DFT results

bare GaAs(110), C atom (in C6H14N; bonded to H, N and 2 C; one of 2 alike) of the adsorbed product of the step SiH3(NiPr2) → SiH3* + NiPr2*, coverage 0.74 per nm² by HSE06 ΔSCF on r²SCAN+rVV10 geometries (remark: not checked against measurements; the product may have lower forms) => core-level C 1s binding-energy shift (relative to C bonded to H, N and 2 C in gaseous SiH3(NiPr2)) -1.62 eV
hydroxylated m-HfO2(001) at a bridging OH coverage of 7.6 nm⁻², C atom (bonded to 2 O and C) of intact adsorbed acetic acid, surface coverage 0.95 nm⁻² by r²SCAN ΔSCF on r²SCAN+rVV10 geometries (remark: not checked against measurements; at best metastable, as a reacted form is lower; less sure, as electrons probably drifted into a level that the hole pulls down) => C 1s core-level shift with respect to C bound to 2 O and another C in gaseous AcOH -0.64 eV, final-state contribution to the C 1s core-level shift relative to C bonded to 2 O and C in gas-phase AcOH -1.78 eV
Si0.5Ge0.5(100)-(2×1) slab whose dimer atoms each carry one Cl, C atom (in C6H16NSi; bonded to 3 H and C; one of 4 alike) of reacted SiH3(NiPr2) (split into C6H16ClNSi (with Cl from the slab, with no bond to the surface) and H (on Ge)), surface coverage 0.82 nm⁻² by PBEsol ΔSCF on r²SCAN+rVV10 geometries (remark: not checked against measurements; one random arrangement of the alloy; other products may be lower) => C 1s core-level shift with respect to C bound to 3 H and another C in gaseous SiH3(NiPr2) -0.72 eV
α-cristobalite SiO2(101) with 4.9 single silanols per nm², C atom (in C4H11GaN2; bonded to 2 H and N) of the adsorbed product of the step O-Ga(NMe2)2* + H → O-Ga(NMe2)(NMeCH2)* + H2 (earlier: Ga(NMe2)3 monomer binds at O-H and loses NMe2 as HNMe2), coverage 0.61 per nm² by r²SCAN ΔSCF on r²SCAN+rVV10 geometries (remark: not checked against measurements; the product may have lower forms) => core-level C 1s binding-energy shift (relative to C bonded to 3 H and N in gaseous Ga(NMe2)3) -0.80 eV, initial-state part of the C 1s shift (relative to C bonded to 3 H and N in gaseous Ga(NMe2)3) 0.54 eV, final-state (screening) part of the C 1s shift (relative to C bonded to 3 H and N in gaseous Ga(NMe2)3) -1.34 eV
rutile SnO2(110) hydroxylated to 4.7 terminal OH and 4.7 bridging OH per nm², C atom (in C4H12N2Sn; bonded to 3 H and N; one of 4 alike) of the adsorbed product of the step O-H* + O-Sn(NMe2)3* → (O)2Sn(NMe2)2* + HNMe2 (earlier: Sn(NMe2)4 binds at O-H and loses NMe2 as HNMe2), surface coverage 0.78 nm⁻² by PBEsol ΔSCF on r²SCAN+rVV10 geometries (remark: not checked against measurements; the product may have lower forms) => ΔBE(C 1s) relative to C bound to 3 H and N in TDMASn vapor 0.19 eV
clean Al(111), C atom (in C4F4; bonded to 2 F and C, and to Al of the surface) of reacted hexafluorobutadiene (split into 2 × F (on Al) and C4F4 (on Al)), surface coverage 0.91 nm⁻² by PBEsol ΔSCF on r²SCAN+rVV10 geometries (remark: not checked against measurements; other products may be lower) => C 1s binding energy shift with respect to C bound to 2 F and another C in gaseous C4F6 (adsorbate-free surface's work function added) -4.61 eV
β-Si3N4(0001) with 6.0 NH2 and 6.0 NH per nm², C atom (in a molecule with no bond to the surface; bonded to 3 H and O; one of 3 alike) of intact adsorbed SiPh(OMe)3, coverage 0.67 per nm² by r²SCAN ΔSCF on r²SCAN+rVV10 geometries (remark: not checked against measurements) => ΔE_b C 1s relative to C bonded to 3 H and O in phenyltrimethoxysilane vapor -0.86 eV, initial-state part of the C 1s shift (relative to C bonded to 3 H and O in gaseous SiPh(OMe)3) 0.04 eV, final-state (screening) part of the C 1s shift (relative to C bonded to 3 H and O in gaseous SiPh(OMe)3) -0.90 eV
SiO2/4H-SiC(1-100) interface, C atom (bonded to 3 Si at 1.78 to 1.80 Å; 3.3 Å from the defect's centre; 1.2 Å into the 4H-SiC from the interface) at interstitial C (charge 0; 1.1 Å into the amorphous SiO2 from the interface) in a stack by r²SCAN ΔSCF on HSE06 geometries (remark: atoms' shifts narrowly missed their lab check; one small model of the interface) => C 1s chemical shift relative to the same atom in the absence of the defect -3.23 eV
clean Cu(111), C atom (bonded to 3 H and O; one of 3 alike) of intact adsorbed SiMe(OMe)3, surface coverage 1.14 nm⁻² by r²SCAN ΔSCF on r²SCAN+rVV10 geometries (remark: not checked against measurements) => core-level C 1s binding-energy shift (relative to C bonded to 3 H and O in gaseous SiMe(OMe)3, after adding the adsorbate-free surface's work function) -0.64 eV, initial-state part of the C 1s shift (relative to C bonded to 3 H and O in gaseous SiMe(OMe)3, after adding the adsorbate-free surface's work function) 1.62 eV, final-state (screening) part of the C 1s shift (relative to C bonded to 3 H and O in gaseous SiMe(OMe)3, after adding the adsorbate-free surface's work function) -2.26 eV
Ge(100)-2×1 surface saturated with H–Ge–Ge–OH dimers, all oriented the same way within a row, C atom (in C4H12NSi; bonded to 3 H and C; one of 2 alike) of the adsorbed product of the step O-H* + SiH2(NEt2)2 → O-SiH2(NEt2)* + HNEt2, surface coverage 0.78 nm⁻² by r²SCAN ΔSCF on r²SCAN+rVV10 geometries (remark: not checked against measurements; the product may have lower forms) => core-level C 1s binding-energy shift relative to C bonded to 3 H and C in gaseous SiH2(NEt2)2 -0.59 eV, initial-state part of the C 1s shift (relative to C bonded to 3 H and C in gaseous SiH2(NEt2)2) 0.43 eV, final-state (screening) part of the C 1s shift (relative to C bonded to 3 H and C in gaseous SiH2(NEt2)2) -1.02 eV
clean Ir(111), C atom (bonded to 2 H, and to 2 Ir of the surface) of intact adsorbed CH2, surface coverage 0.98 nm⁻² by PBEsol ΔSCF on r²SCAN+rVV10 geometries (remark: not checked against measurements; at best metastable, as a reacted form is lower) => shift in C 1s core ionisation energy (binding energy plus adsorbate-free surface work function) relative to carbon attached to 4 H in CH4 gas -2.02 eV
clean Ru(0001), C atom (bonded to O and S) of intact adsorbed COS, surface coverage 0.99 nm⁻² by RPBE ΔSCF on r²SCAN+rVV10 geometries (remark: not checked against measurements; at best metastable, as a reacted form is lower) => C 1s CLS with the bare substrate's work function added, vs. gaseous COS (C site bonded to O and S) -3.59 eV
bare bixbyite Y2O3(111), C atom (in C2H5O; bonded to 2 H, O and C) of reacted EtOH (split into C2H5O (on Y) and H (on O)), coverage 0.52 per nm² by PBEsol ΔSCF on r²SCAN+rVV10 geometries (remark: not checked against measurements; other products may be lower) => core-level C 1s binding-energy shift relative to C bonded to 2 H, O and C in gaseous EtOH -1.12 eV
clean AlN(10-10), C atom (in C6H16NSi; bonded to H, 2 C and N; one of 2 alike) of reacted SiH3(NiPr2) (split into C6H16NSi (on Al and N) and H (on Al)), surface coverage 1.08 nm⁻² by HSE06 ΔSCF on r²SCAN+rVV10 geometries (remark: not checked against measurements; other products may be lower) => core-level C 1s binding-energy shift (relative to C bonded to H, N and 2 C in gaseous SiH3(NiPr2)) 0.26 eV
bare Rh(111), C atom (bonded to 3 H and N) of intact adsorbed HNEtMe, coverage 1.01 per nm² by RPBE ΔSCF on r²SCAN+rVV10 geometries (remark: not checked against measurements) => core-level C 1s binding-energy shift (relative to C bonded to 3 H and N in gaseous HNEtMe, after adding the adsorbate-free surface's work function) -0.76 eV
bare α-Al2O3(0001), C atom (bonded to O and Co; C-O 1.14 Å, C-Co 1.78 Å; one of 3 alike) of intact adsorbed dicobalt hexacarbonyl tert-butylacetylene, coverage 0.73 per nm² by r²SCAN ΔSCF on r²SCAN+rVV10 geometries (remark: not checked against measurements; a bond of the surface opens; less sure, as electrons probably drifted into a level that the hole pulls down) => core-level C 1s binding-energy shift (relative to C bonded to O and Co in gaseous CCTBA, a mean over 6 such atoms) -0.08 eV, final-state (screening) part of the C 1s shift (relative to C bonded to O and Co in gaseous CCTBA, a mean over 6 such atoms) -0.89 eV